First-principles data

With SCAN, we obtain for Cu3Au-type NbIr3 a DOS near EF (about ±0.4 eV) of 0.328 states/eV per atom. With EAM (force field), we obtain for Pd2Pt5Au3Ag [Cm] a transverse wave speed cT in a polycrystalline solid of 1.610 km/s and an elastic-constant Debye temperature TD of 218.2 K. Calculations on the Li_Mg defect in MgCo2B2 [I4/mmm] (1 in 5) with MACE-MPA-0 (machine-learned potential) yield a substitutional energy of 0.15 eV. Calculations on the Mn_Co defect (next to 4 Co and 8 Ni) in WCo3Ni4 [I4/mmm] (1 in 12) with MACE-MPA-0 (machine-learned potential) yield a substitutional energy of -0.32 eV.